Computed values

| crystal | system | method | remark | Si 2p3/2 core-level binding energy (CLBE, from the surface's pre-adsorption vacuum level, aligned to one measured peak) [eV] | Si 2p3/2 core-level shift with respect to the substrate line [eV] |
|---|---|---|---|---|---|
| Si(100)-(2×1):H,NH2 with one of each on every dimer and all NH2 along the same edge of the row | Si atom (in SiH3; bonded to 3 H, and to Si of the surface) of reacted Si2H6 (split into H5NSi (with NH2 from the slab, with no bond to the surface) and SiH3 (on Si)), θ = 0.85 nm⁻² | HSE06 ΔSCF on r2SCAN+rVV10 geometries | its lab check passed, but had no case like this; other products may be lower | 104.30 | 0.94 |
| pristine (0001) facet of β-phase Si3N4 | surface Si atom (bonded to 3 N, and to O of the adsorbate; 0.3 Å below the adsorbate-free surface's top heavy atom) beside the adsorbed product of the step AlMe2(OiPr) → AlMe(OiPr)* + Me*, θ = 0.67 nm⁻² | PBEsol ΔSCF on r2SCAN+rVV10 geometries | its lab check passed, but had no case like this; the surface is metastable, as it has a lower form; the product may have lower forms | 106.84 | 0.12 |